Simulation summary

According to rev-vdW-DF2, pseudomorphic Cu on Pt(110) (remark: the same calculation in r2SCAN+rVV10 missed its lab check on wetting) has a ΔE per atom for adding monolayer 1 from unstrained bulk metal (< 0 for wetting) of -0.53 eV, an energy change per atom on transferring metal from its unstrained bulk to monolayer 2 of 0.19 eV, a formation energy of the first monolayer per unit area, from the bulk metal and the bare substrate of -0.77 J/m², a cohesive energy per atom of the first monolayer on the substrate, including film–substrate bonding, vs. free atoms (positive = bound) of 4.13 eV and an energy of the substrate-capped first monolayer relative to the uncapped overlayer, per film atom of 0.33 eV.

At the RPBE level, a pseudomorphic Os film on Mo(100) (remark: the same calculation in r2SCAN+rVV10 missed its lab check on wetting) shows a ΔE per atom for adding monolayer 1 from unstrained bulk metal (< 0 for wetting) of 0.00 eV, an energy change per atom on transferring metal from its unstrained bulk to monolayer 2 of 1.08 eV, an energy change per atom on transferring metal from its unstrained bulk to monolayer 3 of 0.82 eV, a formation energy of the first monolayer per unit area, from the bulk metal and the bare substrate of 0.01 J/m², a cohesive energy per atom of the first monolayer on the substrate, including film–substrate bonding, vs. free atoms (positive = bound) of 7.59 eV and an energy of the substrate-capped first monolayer relative to the uncapped overlayer, per film atom of 0.39 eV.

At the GGA-PBEsol level, pseudomorphic Pt on bare MgO(100) (remark: the same calculation in r2SCAN+rVV10 missed its lab check on wetting) shows a ΔE per atom for adding monolayer 1 from unstrained bulk metal (< 0 for wetting) of 2.26 eV, an energy change per atom on transferring metal from its unstrained bulk to monolayer 2 of -0.05 eV, an energy change per atom on transferring metal from its unstrained bulk to monolayer 3 of 0.06 eV and a formation energy of the first monolayer per unit area, from the bulk metal and the bare substrate of 4.11 J/m².

According to RPBE, pseudomorphic Os on V(110) (remark: the same calculation in r2SCAN+rVV10 missed its lab check on wetting) has a ΔE per atom for adding monolayer 1 from unstrained bulk metal (< 0 for wetting) of -0.19 eV, an energy change per atom on transferring metal from its unstrained bulk to monolayer 2 of 0.77 eV, an energy change per atom on transferring metal from its unstrained bulk to monolayer 3 of 0.42 eV, a formation energy of the first monolayer per unit area, from the bulk metal and the bare substrate of -0.47 J/m², a cohesive energy per atom of the first monolayer on the substrate, including film–substrate bonding, vs. free atoms (positive = bound) of 7.79 eV and an energy of the substrate-capped first monolayer relative to the uncapped overlayer, per film atom of 0.06 eV.

At the RPBE level, pseudomorphic Zr on bare TiN(100) (remark: the same calculation in r2SCAN+rVV10 missed its lab check on wetting) shows a ΔE per atom for adding monolayer 1 from unstrained bulk metal (< 0 for wetting) of 0.17 eV, an energy change per atom on transferring metal from its unstrained bulk to monolayer 2 of 0.10 eV, an energy change per atom on transferring metal from its unstrained bulk to monolayer 3 of 0.03 eV, a formation energy of the first monolayer per unit area, from the bulk metal and the bare substrate of 0.31 J/m² and a cohesive energy per atom of the first monolayer on the substrate, including film–substrate bonding, vs. free atoms (positive = bound) of 5.49 eV.

At the RPBE level, pseudomorphic Mg on clean ZrN(100) (remark: the same calculation in r2SCAN+rVV10 missed its lab check on wetting) shows a ΔE per atom for adding monolayer 1 from unstrained bulk metal (< 0 for wetting) of 0.08 eV, an energy change per atom on transferring metal from its unstrained bulk to monolayer 2 of 0.02 eV, an energy change per atom on transferring metal from its unstrained bulk to monolayer 3 of 0.03 eV, a formation energy of the first monolayer per unit area, from the bulk metal and the bare substrate of 0.12 J/m² and a cohesive energy per atom of the first monolayer on the substrate, including film–substrate bonding, vs. free atoms (positive = bound) of 1.25 eV.

According to rev-vdW-DF2, pseudomorphic Zr on Nb(100) (remark: the same calculation in r2SCAN+rVV10 missed its lab check on wetting) has a ΔE per atom for adding monolayer 1 from unstrained bulk metal (< 0 for wetting) of -0.67 eV, an energy change per atom on transferring metal from its unstrained bulk to monolayer 2 of 0.20 eV, an energy change per atom on transferring metal from its unstrained bulk to monolayer 3 of 0.02 eV, a formation energy of the first monolayer per unit area, from the bulk metal and the bare substrate of -1.00 J/m², a cohesive energy per atom of the first monolayer on the substrate, including film–substrate bonding, vs. free atoms (positive = bound) of 7.03 eV and an energy of the substrate-capped first monolayer relative to the uncapped overlayer, per film atom of 1.09 eV.

At the RPBE level, a pseudomorphic Os film on Ta(100) (remark: the same calculation in r2SCAN+rVV10 missed its lab check on wetting) shows a ΔE per atom for adding monolayer 1 from unstrained bulk metal (< 0 for wetting) of -0.37 eV, an energy change per atom on transferring metal from its unstrained bulk to monolayer 2 of 0.98 eV, an energy change per atom on transferring metal from its unstrained bulk to monolayer 3 of 0.91 eV, a formation energy of the first monolayer per unit area, from the bulk metal and the bare substrate of -0.53 J/m², a cohesive energy per atom of the first monolayer on the substrate, including film–substrate bonding, vs. free atoms (positive = bound) of 7.96 eV and an energy of the substrate-capped first monolayer relative to the uncapped overlayer, per film atom of 0.05 eV.

According to RPBE, pseudomorphic V on bare c-TaN(100) (remark: the same calculation in r2SCAN+rVV10 missed its lab check on wetting; depends on the slab's thickness, as the crystal is unstable; a soft, vacancy-free slab, unlike the real crystal; the slab's layers can slide, which moves energies by 0.2 eV) has a ΔE per atom for adding monolayer 1 from unstrained bulk metal (< 0 for wetting) of 0.56 eV, an energy change per atom on transferring metal from its unstrained bulk to monolayer 2 of -0.50 eV, a formation energy of the first monolayer per unit area, from the bulk metal and the bare substrate of 0.93 J/m² and a cohesive energy per atom of the first monolayer on the substrate, including film–substrate bonding, vs. free atoms (positive = bound) of 4.28 eV.

At the r2SCAN+rVV10 level, pseudomorphic Mo/ML-WS2, where ML denotes a single layer of WS2 (remark: this method missed its lab check on wetting) shows a ΔE per atom for adding monolayer 1 from unstrained bulk metal (< 0 for wetting) of 2.87 eV, an energy change per atom on transferring metal from its unstrained bulk to monolayer 2 of -0.20 eV, an energy change per atom on transferring metal from its unstrained bulk to monolayer 3 of 0.83 eV, a formation energy of the first monolayer per unit area, from the bulk metal and the bare substrate of 5.29 J/m² and a cohesive energy per atom of the first monolayer on the substrate, including film–substrate bonding, vs. free atoms (positive = bound) of 3.12 eV.

At the GGA-PBEsol level, a pseudomorphic Mo film on Al(110) (remark: the same calculation in r2SCAN+rVV10 missed its lab check on wetting) shows a ΔE per atom for adding monolayer 1 from unstrained bulk metal (< 0 for wetting) of 1.34 eV, an energy change per atom on transferring metal from its unstrained bulk to monolayer 2 of 0.16 eV, an energy change per atom on transferring metal from its unstrained bulk to monolayer 3 of 0.11 eV, a formation energy of the first monolayer per unit area, from the bulk metal and the bare substrate of 1.88 J/m², a cohesive energy per atom of the first monolayer on the substrate, including film–substrate bonding, vs. free atoms (positive = bound) of 5.78 eV and an energy of the substrate-capped first monolayer relative to the uncapped overlayer, per film atom of -1.53 eV.

According to r2SCAN+rVV10, a pseudomorphic Co film on Pt(100) (remark: this method missed its lab check on wetting; the reference is hcp Co, though this method puts fcc lower) has a ΔE per atom for adding monolayer 1 from unstrained bulk metal (< 0 for wetting) of -0.05 eV and a formation energy of the first monolayer per unit area, from the bulk metal and the bare substrate of -0.10 J/m².

At the rev-vdW-DF2 level, a pseudomorphic Rh film on Cu(110) (remark: the same calculation in r2SCAN+rVV10 missed its lab check on wetting) shows a ΔE per atom for adding monolayer 1 from unstrained bulk metal (< 0 for wetting) of 0.69 eV, an energy change per atom on transferring metal from its unstrained bulk to monolayer 2 of 0.08 eV, an energy change per atom on transferring metal from its unstrained bulk to monolayer 3 of 0.22 eV, a formation energy of the first monolayer per unit area, from the bulk metal and the bare substrate of 1.20 J/m², a cohesive energy per atom of the first monolayer on the substrate, including film–substrate bonding, vs. free atoms (positive = bound) of 5.42 eV and an energy of the substrate-capped first monolayer relative to the uncapped overlayer, per film atom of -0.42 eV.

According to rev-vdW-DF2, coherently strained Pd on TiN(111) with a full O monolayer where the next N layer would sit (remark: the same calculation in r2SCAN+rVV10 missed its lab check on wetting; an idealized termination) has a ΔE per atom for adding monolayer 1 from unstrained bulk metal (< 0 for wetting) of 1.38 eV, an energy change per atom on transferring metal from its unstrained bulk to monolayer 2 of 0.02 eV, an energy change per atom on transferring metal from its unstrained bulk to monolayer 3 of 0.05 eV, a formation energy of the first monolayer per unit area, from the bulk metal and the bare substrate of 2.86 J/m² and a cohesive energy per atom of the first monolayer on the substrate, including film–substrate bonding, vs. free atoms (positive = bound) of 2.65 eV.

At the rev-vdW-DF2 level, pseudomorphic Fe on clean TiC(100) (remark: the same calculation in r2SCAN+rVV10 missed its lab check on wetting) shows a ΔE per atom for adding monolayer 1 from unstrained bulk metal (< 0 for wetting) of 1.10 eV, an energy change per atom on transferring metal from its unstrained bulk to monolayer 2 of -0.51 eV, an energy change per atom on transferring metal from its unstrained bulk to monolayer 3 of 0.24 eV, a formation energy of the first monolayer per unit area, from the bulk metal and the bare substrate of 1.89 J/m² and a cohesive energy per atom of the first monolayer on the substrate, including film–substrate bonding, vs. free atoms (positive = bound) of 3.93 eV.

At the rev-vdW-DF2 level, pseudomorphic Ni on bare c-TaN(100) (remark: the same calculation in r2SCAN+rVV10 missed its lab check on wetting; depends on the slab's thickness, as the crystal is unstable; includes a change of the substrate itself; a soft, vacancy-free slab, unlike the real crystal; the slab's layers can slide, which moves energies by 0.2 eV) shows a ΔE per atom for adding monolayer 1 from unstrained bulk metal (< 0 for wetting) of 0.61 eV, an energy change per atom on transferring metal from its unstrained bulk to monolayer 2 of -0.04 eV and a formation energy of the first monolayer per unit area, from the bulk metal and the bare substrate of 1.01 J/m².

At the GGA-PBEsol level, pseudomorphic Cu on clean TiC(100) (remark: the same calculation in r2SCAN+rVV10 missed its lab check on wetting) shows a ΔE per atom for adding monolayer 1 from unstrained bulk metal (< 0 for wetting) of 0.81 eV, an energy change per atom on transferring metal from its unstrained bulk to monolayer 2 of -0.42 eV, an energy change per atom on transferring metal from its unstrained bulk to monolayer 3 of 0.25 eV, a formation energy of the first monolayer per unit area, from the bulk metal and the bare substrate of 1.38 J/m² and a cohesive energy per atom of the first monolayer on the substrate, including film–substrate bonding, vs. free atoms (positive = bound) of 3.27 eV.

According to GGA-PBEsol, a pseudomorphic Pt film on Zn(0001) (remark: the same calculation in r2SCAN+rVV10 missed its lab check on wetting) has a ΔE per atom for adding monolayer 1 from unstrained bulk metal (< 0 for wetting) of 0.04 eV, an energy change per atom on transferring metal from its unstrained bulk to monolayer 2 of 0.31 eV, an energy change per atom on transferring metal from its unstrained bulk to monolayer 3 of 0.19 eV, a formation energy of the first monolayer per unit area, from the bulk metal and the bare substrate of 0.10 J/m² and an energy of the substrate-capped first monolayer relative to the uncapped overlayer, per film atom of -0.38 eV.

At the rev-vdW-DF2 level, a pseudomorphic Ni film on Mo(110) (remark: the same calculation in r2SCAN+rVV10 missed its lab check on wetting) shows a ΔE per atom for adding monolayer 1 from unstrained bulk metal (< 0 for wetting) of -0.29 eV, an energy change per atom on transferring metal from its unstrained bulk to monolayer 2 of 0.44 eV, an energy change per atom on transferring metal from its unstrained bulk to monolayer 3 of 0.29 eV, a formation energy of the first monolayer per unit area, from the bulk metal and the bare substrate of -0.67 J/m² and an energy of the substrate-capped first monolayer relative to the uncapped overlayer, per film atom of 0.68 eV.

According to r2SCAN+rVV10, pseudomorphic Ni on Ag(111) (remark: this method missed its lab check on wetting) has a ΔE per atom for adding monolayer 1 from unstrained bulk metal (< 0 for wetting) of 1.16 eV, an energy change per atom on transferring metal from its unstrained bulk to monolayer 2 of 0.34 eV, an energy change per atom on transferring metal from its unstrained bulk to monolayer 3 of 0.49 eV, a formation energy of the first monolayer per unit area, from the bulk metal and the bare substrate of 2.59 J/m², a cohesive energy per atom of the first monolayer on the substrate, including film–substrate bonding, vs. free atoms (positive = bound) of 3.68 eV and an energy of the substrate-capped first monolayer relative to the uncapped overlayer, per film atom of -0.36 eV.

At the rev-vdW-DF2 level, a pseudomorphic Ni film on Au(111) (remark: the same calculation in r2SCAN+rVV10 missed its lab check on wetting) shows a ΔE per atom for adding monolayer 1 from unstrained bulk metal (< 0 for wetting) of 1.02 eV, an energy change per atom on transferring metal from its unstrained bulk to monolayer 2 of 0.27 eV, an energy change per atom on transferring metal from its unstrained bulk to monolayer 3 of 0.48 eV, a formation energy of the first monolayer per unit area, from the bulk metal and the bare substrate of 2.20 J/m² and an energy of the substrate-capped first monolayer relative to the uncapped overlayer, per film atom of -0.64 eV.

According to r2SCAN+rVV10, pseudomorphic Pd on bare c-TaN(100) (remark: this method missed its lab check on wetting; this method wrongly makes the bulk metal magnetic; depends on the slab's thickness, as the crystal is unstable; includes a change of the substrate itself; a soft, vacancy-free slab, unlike the real crystal; the slab's layers can slide, which moves energies by 0.2 eV) has a ΔE per atom for adding monolayer 1 from unstrained bulk metal (< 0 for wetting) of 0.16 eV and a formation energy of the first monolayer per unit area, from the bulk metal and the bare substrate of 0.26 J/m².

At the r2SCAN+rVV10 level, a pseudomorphic Pt film on Ag(100) (remark: this method missed its lab check on wetting) shows a ΔE per atom for adding monolayer 1 from unstrained bulk metal (< 0 for wetting) of 0.64 eV, an energy change per atom on transferring metal from its unstrained bulk to monolayer 2 of 0.11 eV, an energy change per atom on transferring metal from its unstrained bulk to monolayer 3 of -0.02 eV, a formation energy of the first monolayer per unit area, from the bulk metal and the bare substrate of 1.22 J/m², a cohesive energy per atom of the first monolayer on the substrate, including film–substrate bonding, vs. free atoms (positive = bound) of 5.47 eV and an energy of the substrate-capped first monolayer relative to the uncapped overlayer, per film atom of -0.59 eV.

At the rev-vdW-DF2 level, a pseudomorphic Nb film on Pt(111) (remark: the same calculation in r2SCAN+rVV10 missed its lab check on wetting) shows a ΔE per atom for adding monolayer 1 from unstrained bulk metal (< 0 for wetting) of -0.13 eV, an energy change per atom on transferring metal from its unstrained bulk to monolayer 2 of 0.01 eV, an energy change per atom on transferring metal from its unstrained bulk to monolayer 3 of 0.24 eV, a formation energy of the first monolayer per unit area, from the bulk metal and the bare substrate of -0.32 J/m² and an energy of the substrate-capped first monolayer relative to the uncapped overlayer, per film atom of -1.35 eV.